- monoclinic Sr₂As₂O₂Te₃ (C2/m): SevenNet-l3i5 (machine-learned potential) lowest ω_opt(Γ) (< 0 if imaginary) 43.34 1/cm